First-principles data

## intermediate of the gas-phase ligand exchange TaF5 + Al(N(CH3)2)3 → Ta(N(CH3)2)F4 + Al(N(CH3)2)2F, in the singlet state, with the new bonds and those yet to be cleaved
ωB97X-D3(BJ) results
Ta–F separation for the bond that undergoes scission in the reaction: 2.08 Å
Mayer bond order of the reaction's scissile Ta–F bond: 0.50
Al–N separation for the bond that undergoes scission in the reaction: 1.97 Å
Mayer bond order of the reaction's scissile Al–N bond: 0.56
Ta-N internuclear distance for the bond formed in going from reactants to products: 2.17 Å
Mayer bond order of the Ta–N bond formed in the reaction: 0.71

## gas-phase protolysis transition state [TaF5···HN(CH3)2]‡ leading to Ta(N(CH3)2)F4 + HF, via the spin-singlet route
ωB97X-D3(BJ) results
Ta-F distance (breaking bond): 2.43 Å
Mayer bond order of the breaking Ta–F bond: 0.20
H-N distance (breaking bond): 2.67 Å
Mayer bond order of the breaking H–N bond: 0.00
forming Ta–N bond length: 1.99 Å
Ta–N Mayer bond order (forming bond): 1.16

## reactant adduct in the vapor-phase ligand-exchange step TaF5 + AlH(CH3)2 → TaHF4 + Al(CH3)2F, 2S+1 = 1
ωB97X-D3(BJ) results
Ta–F separation for the bond that undergoes scission in the reaction: 2.08 Å
Mayer bond order of the reaction's scissile Ta–F bond: 0.48
Al–H separation for the bond that undergoes scission in the reaction: 1.58 Å
Mayer bond order of the reaction's scissile Al–H bond: 0.96
Ta-H internuclear distance for the bond formed in going from reactants to products: 4.00 Å
Mayer bond order of the Ta–H bond formed in the reaction: 0.00

## gas-phase proton-transfer reaction TaF5 + HCl → TaClF4 + HF
ωB97X-D3(BJ) results
length of the reacting Ta–F bond in the first reactant: 1.85 Å
Mayer bond order in reactant 1 of the Ta–F bond involved in the reaction: 1.07
Hirshfeld charge of Ta in the first reactant: 1.04 e
separation between the H and Cl atoms of the second reactant's reacting bond: 1.28 Å
BO_Mayer(H–Cl) of the reacting bond in reactant 2: 0.99

## the gas-phase silylation TaF5 + Si2H6 → Ta(SiH3)F4 + SiH3F
ωB97X-D3(BJ) results
length of the reacting Ta–F bond in the first reactant: 1.85 Å
Mayer bond order in reactant 1 of the Ta–F bond involved in the reaction: 1.07
Hirshfeld charge of Ta in the first reactant: 1.04 e
silicon-silicon internuclear separation in the reacting bond of the second reactant: 2.33 Å
bond order (Mayer) of the second reactant's Si-Si bond involved in the reaction: 0.95
q_Hirshfeld(Si) at the reaction site in reactant 2: 0.2 e

## gas-phase reaction between TaF5 and SiCl3 yielding TaF4 and SiCl3F by abstraction
ωB97X-D3(BJ) results
length of the reacting Ta–F bond in the first reactant: 1.85 Å
Mayer bond order in reactant 1 of the Ta–F bond involved in the reaction: 1.07
Hirshfeld charge of Ta in the first reactant: 1.04 e

## gaseous TaFCl4, name: tetrachlorofluorotantalum
ωB97X-D3(BJ) results
d(Ta–F): 1.875 Å
shortest Ta–Cl bond length (central atom to ligand): 2.268 Å
maximum Ta–Cl distance (central atom to ligand): 2.312 Å
smallest chlorine–tantalum–chlorine angle: 91 °
maximum Cl-Ta-Cl angle: 120 °
smallest ∠(Cl–Ta–F): 89 °

## transition state on the gas-phase abstraction pathway from TaF5 + H to TaF4 + HF, on the doublet surface
ωB97X-D3(BJ) results
Ta-F distance (breaking bond): 2.11 Å
Mayer bond order of the breaking Ta–F bond: 0.52
forming H–F bond length: 1.27 Å
H–F Mayer bond order (forming bond): 0.36